Calculated properties

ScZrCuZn in P4mm, no. 99 by hybrid DFT (HSE06) -> calculated band gap 0.00 eV